DFT results

Task: estimate the r²SCAN+rVV10 result for a surface O atom (bonded to 3 Hf; 2.7 Å below the surface's top heavy atom; one of 11 alike) of pristine surface of amorphous HfO2 (remark: one small patch, and a learned potential made the glass).
Answer: smallest bond length d(O–Hf) 2.07 Å and max. O-Hf bond distance 2.13 Å